{"formula": "IrSi", "sg": "Pnma", "case": "vacancy-assisted Cd migration, Si sublattice, paired with V_Si, lattice parameters b < a < c", "xc": "r2SCAN", "Bader charge on Cd at the saddle point [e]": 0.41, "magnetic moment of Cd at the transition state [μ_B]": 0, "relaxation volume at the saddle point [Å^3]": 7.0, "d_min(Cd-Si) at the TS [Å]": 2.45, "d_min(Cd-Ir) at the TS [Å]": 2.58}
{"formula": "a free-standing (010) film of 6 cation layers cut from polar orthorhombic (Pca21) HfO2", "case": "polar axis c, with 2 × (O replaced by NH) on each face per 26 Å² cell", "xc": "r²SCAN+rVV10", "remark": "not checked against measurements", "cation layer 1–2 spacing change vs. bulk (layer 1 at surface, avg. of both sides) [%]": -6.8, "cation layer 2–3 spacing change vs. bulk (layer 1 at surface, avg. of both sides) [%]": -0.2, "cation layer 3–4 spacing change vs. bulk (layer 1 at surface, avg. of both sides) [%]": -0.6}
{"formula": "CuBe", "sg": "Pm-3m", "case": "in tension along [110], other stresses relaxed", "xc": "RPBE", "remark": "past the first instability in r2SCAN", "Cauchy stress at 7.5% tensile strain [GPa]": 13.2, "Cauchy stress at 10% tensile strain [GPa]": 16.8, "Cauchy stress at 12.5% tensile strain [GPa]": 19.8, "Cauchy stress at 15% tensile strain [GPa]": 22.4, "Cauchy stress at 17.5% tensile strain [GPa]": 24.4, "Cauchy stress at 20% tensile strain [GPa]": 25.7}
{"formula": "amorphous 4:2:3 indium-gallium-zinc oxide", "case": "O atom (neighbours Ga at 1.88 Å (which has 4 O), Ga at 1.91 Å (4 O), In at 2.19 Å (4 O); 2.44 Å from the defect) at an O vacancy holding one H (charge 0; as H on metal; the missing O was bonded to 3 In; nearest metals In at 2.1 Å, In at 2.2 Å, In at 2.3 Å, Ga at 3.0 Å and Zn at 3.4 Å)", "xc": "LAK on r²SCAN geometries", "remark": "a learned potential made the glass; it may ionize in a larger cell; this form is never the stable one in HSE06", "s-orbital spin population in the atom's PAW sphere [electrons]": 0.011, "atomic p spin population (PAW sphere) [electrons]": 0.053}
{"formula": "the aqueous cleavage of the Ta-O bond of TaO(OH)2-OTaO(OH)2 (a cluster model of Ta2O5) by HF2⁻", "case": "1 further explicit water, etchant at 1 mol/L, a path on which the metal first binds the new group", "xc": "ωB97M-V/SMD//B3LYP-D4", "remark": "this method missed its lab check; includes the metal's uptake of water; the metal may hold too few waters; with so few waters the separated reactants lie too high, so the etchant seems too reactive; forms with a further bridge, which can be much lower, were left out", "ΔE_elec of the product complex vs. separated reactants [kJ mol⁻¹]": -145.0}
{"formula": "Al3Ti", "sg": "I4/mmm", "case": "vacancy-assisted Cr migration, initial configuration Cr on Al site plus V(Al), ground-state pair has Cr shifted to the Ti site", "xc": "PBEsol on r²SCAN geometries", "remark": "not checked against measurements; an upper bound; activation energies built on it missed their lab check", "migration energy in the (001) plane [eV]": 1.14, "upper limit on the migration energy for diffusion in all three dimensions [eV]": 1.43, "E_saddle,max (solute hops) − E_min (solute–vacancy pair) [eV]": 0.87}
{"formula": "gas-phase dissociative ionization e⁻ + MnCp(C2H4)(CO)2 → MnCp(CO)2⁺ + C2H4 + 2 e⁻", "xc": "B2GP-PLYP-D3(BJ)//ωB97X-D3(BJ)", "remark": "not checked against measurements; the double hybrid and the other functionals disagree; a ground state's spin is unsure", "thermochemical reaction threshold ΔE(0 K) [eV]": 9.30}
{"formula": "gas-phase protolysis Sc(Me-amd)Cp2 + CH3OH → Sc(CH3O)Cp2 + HMe-amd", "case": "HMe-amd: N,N'-dimethylacetamidine, Me-amd: N,N'-dimethylacetamidinate", "xc": "PBE0-D3(BJ)//ωB97X-D3(BJ)", "remark": "the same calculation in ωB97M-V missed its lab check on transition metals' reaction enthalpies", "ΔHr(T = 298 K) [kJ mol⁻¹]": 35.2}
{"formula": "reaction of adsorbed Mo(acac)2 with adsorbed O to Mo(acac)* + CH3C(O)2CHC(CH3)O* on Mo(111)", "case": "acac: acetylacetonate", "xc": "r²SCAN+rVV10//rev-vdW-DF2", "remark": "this method puts whole depositions too far uphill", "reaction energy with each species adsorbed separately [eV]": 0.49}
{"formula": "monoclinic ZrO2(-111) hydroxylated to 4.5 bridged OH groups/nm²", "case": "I atom (bonded to Si, and to Zr of the surface; accepting 2 H bonds from O) of intact adsorbed SiH2I2, adsorption density 0.75 nm⁻²", "xc": "HSE06 ΔSCF on r²SCAN+rVV10 geometries", "remark": "its lab check passed, but had no case like this; at best metastable, as a reacted form is lower; a bond of the surface opens", "I 3d5/2 binding energy (referenced to the vacuum level of the adsorbate-free surface, calibrated to one measured line) [eV]": 623.60}
{"formula": "intermediate formed when In(CH3)Cl2 undergoes gas-phase ligand exchange with Al(CH3)3 to yield In(CH3)2Cl and Al(CH3)2Cl", "case": "spin multiplicity 1, containing both the breaking and the forming bonds", "xc": "PBE0-D3(BJ)//ωB97X-D3(BJ)", "remark": "not checked against measurements", "ΔH_298 with respect to the isolated reactants [kJ mol⁻¹]": -97.3}
{"formula": "AlInP2", "sg": "P-4m2", "case": "Ni interstitial defect (Ni_i)", "xc": "DD-RSH-CAM", "remark": "a lower state may be missing; a further charge may be stable; this method missed its lab check", "highest thermodynamically stable charge state [e]": 2, "lowest charge state that is stable [e]": 0.00}
{"formula": "AlN(0001) with 0.75 F per top-layer Al atom", "case": "Al atom (bonded to 3 C, and to F of the surface) of intact adsorbed AlMe3, adsorption density 1.00 nm⁻²", "xc": "r²SCAN+rVV10", "remark": "the slab has an unscreened polarization field; a bond of the surface opens", "minimum bond distance r_min(Al–C) [Å]": 1.92, "length of the longest aluminum–carbon bond [Å]": 2.03, "Al–F bond length to the surface [Å]": 1.79, "height along the surface normal, measured from the adsorbate-free slab's topmost heavy atom [Å]": 0.9}
{"formula": "a-InGaZnO4 model prepared by cooling at 270 K/ps", "case": "O atom (neighbours Ga at 1.87 Å (which has 4 O), In at 2.15 Å (4 O), In at 2.21 Å (6 O), In at 2.54 Å (6 O); 3.45 Å from the defect) at an O vacancy holding one H (charge 0; as H on metal; the missing O was bonded to 1 In, 1 Ga and 2 Zn; nearest metals Ga at 1.8 Å, Zn at 1.9 Å, Zn at 2.2 Å, In at 2.4 Å and Zn at 3.4 Å)", "xc": "HSE06 on r²SCAN geometries", "remark": "not checked against measurements; a learned potential made the glass; it may ionize in a larger cell; this form is never the stable one in HSE06", "isotropic ¹⁷O hyperfine constant a_iso [MHz]": -66.1, "¹⁷O HFC tensor principal value of least magnitude [MHz]": -57.6, "principal ¹⁷O hyperfine coupling constant of intermediate magnitude [MHz]": -58.1, "principal value of A(¹⁷O) with the largest magnitude [MHz]": -82.6}
{"formula": "CZr", "sg": "Fm-3m", "case": "vacancy-assisted Pt migration, Zr-site species + V_Zr pair, chemical-potential range cut off by elemental precipitation or spontaneous vacancies, stability against other compounds not imposed", "xc": "RPBE on r²SCAN geometries", "remark": "the same calculation in r2SCAN missed its lab check; a lower path may be missing; diffusion in real samples may be far faster", "diffusion activation energy at the equilibrium vacancy concentration under Zr-rich conditions [eV]": 9.45, "diffusion activation energy at the equilibrium vacancy concentration under C-rich conditions [eV]": 8.57}
{"formula": "protonolysis reaction Ga(CH3O)2F(g) + CH3OH(g) → Ga(CH3O)3(g) + HF(g)", "xc": "PBE0-D3(BJ)//ωB97X-D3(BJ)", "ΔHr(T = 298 K) [kJ mol⁻¹]": 29.1}
{"formula": "the first intermediate in the aqueous cleavage of the Si-N bond of Si(OPO(OH)2)(OH)2-NHSiH3 (a cluster model of nitride in phosphoric acid) by two HF", "case": "3 further explicit waters, etchant at 1 mol/L, its parts already together, associative path; at this point: adduct", "xc": "ωB97M-V/SMD//B3LYP-D4", "Wiberg bond index of the Si–N bond to the leaving group": 0.79, "partial charge on the central Si from IAO population analysis [e]": 1.88, "IAO-derived partial atomic charge on the N being displaced [e]": -1.19, "bond order (Wiberg) of the new Si–F linkage": 0.50}
{"formula": "an isolated pair of neutral La and Pb atoms", "case": "lowest electronic state found, relative to the separate atoms", "xc": "scalar-relativistic CCSD(T)", "remark": "not checked against measurements; lacks spin-orbit coupling, which matters here", "pair potential V(r) at r = 1.2 Å [eV]": 169.2, "pair potential V(r) at r = 1.3 Å [eV]": 115.8, "pair potential V(r) at r = 1.4 Å [eV]": 80.28, "pair potential V(r) at r = 1.5 Å [eV]": 55.96, "pair potential V(r) at r = 1.6 Å [eV]": 38.97, "pair potential V(r) at r = 1.8 Å [eV]": 18.13}
{"formula": "amorphous indium-gallium oxide (2:1 In:Ga)", "case": "O atom (bonded to 3 In and 1 Ga; 2.61 Å from the defect) at an O vacancy holding one H (charge -1; as H on metal; the missing O was bonded to 1 In and 2 Ga; nearest metals Ga at 1.7 Å, Ga at 1.9 Å, In at 1.9 Å, In at 3.2 Å and In at 3.3 Å)", "xc": "r2SCAN", "remark": "not checked against measurements; a learned potential made the glass; it may ionize in a larger cell; metals trap two of the electrons, and in HSE06 such forms are almost never as stable as charge +1; without the cell's charged background, about 0.2 eV higher per unit of positive charge; with the core hole its sign may differ", "initial-state ΔBE(O 1s) vs. the O mean in the defect-free film [eV]": -0.05, "O 1s binding energy shift in the initial-state approximation, relative to the same atom without the defect [eV]": -0.06}
{"formula": "GaN", "sg": "P63mc", "case": "Ga PKA, wurtzite, PKA bonded to 4 N, 192-atom supercell at 0 K, recoil along [-0.7 1 -0.3 0.12], 50° from the nearest bond direction, impact parameter 0.8 Å to the Ga atom 3.1 Å ahead", "xc": "r²SCAN molecular dynamics", "maximum excursion d_max of the primary knock-on atom (PKA) following a recoil of 11.9 eV [Å]": 1.87, "maximum excursion d_max of the primary knock-on atom (PKA) following a recoil of 14.3 eV [Å]": 2.05, "maximum excursion d_max of the primary knock-on atom (PKA) following a recoil of 17.2 eV [Å]": 2.25, "maximum excursion d_max of the primary knock-on atom (PKA) following a recoil of 20.6 eV [Å]": 2.48, "maximum excursion d_max of the primary knock-on atom (PKA) following a recoil of 24.8 eV [Å]": 2.74, "maximum excursion d_max of the primary knock-on atom (PKA) following a recoil of 29.7 eV [Å]": 3.05}
{"formula": "a single Co adatom on Co(0001) with a quarter monolayer of N", "xc": "transition-state theory on RPBE", "remark": "not checked against measurements; the added element's arrangement is assumed; the prefactor is assumed, and may be tenfold off", "single-path hopping rate in the most favorable direction at 25 °C [s⁻¹]": 37, "single-path hopping rate in the most favorable direction at 100 °C [s⁻¹]": 8400, "single-path hopping rate in the most favorable direction at 250 °C [s⁻¹]": 4.4e+06, "single-path hopping rate in the most favorable direction at 400 °C [s⁻¹]": 1.5e+08}
{"formula": "ZrO2 (polar orthorhombic, No. 29) doped with Sc and Mo on 12.5% and 6.25% of the cation sites respectively", "case": "zero stress, one Zr26Sc4Mo2O64 special quasirandom structure (SQS)", "xc": "HSE06", "remark": "not checked against measurements", "lattice constant a [Å]": 5.304, "b-axis length [Å]": 5.048, "lattice parameter c [Å]": 5.079}
{"formula": "NiSi2", "sg": "Fm-3m", "case": "fluorite-type structure, in tension along [110], other stresses relaxed", "xc": "r2SCAN", "remark": "not checked against measurements; approximate; only a few wavevectors were tested", "ideal strength (true stress, limited by phonon instability) [GPa]": 19.8, "tensile ε_eng at instability onset [%]": 16.1}
{"formula": "a shorted capacitor of polar (Pca21) Hf0.5Zr0.5O2 (001) between W(110) electrodes", "case": "8 cation planes thick, ordered alloy, bcc W strained to fit the film, abrupt single-domain model, polarization counted from cubic fluorite, with Zr in place of all the outermost cations at its top interface, polarized away from the top interface", "xc": "r²SCAN+rVV10", "remark": "the same calculation in HSE06 missed its lab check", "Schottky barrier for electrons ΦBn (P away from the contact) [eV]": 1.60, "electron barrier Φe at the interface with positive bound polarization charge [eV]": 2.04, "Φp (P pointing away from the interface) [eV]": 3.02, "hole injection barrier at the electrode to which the polarization points [eV]": 2.57}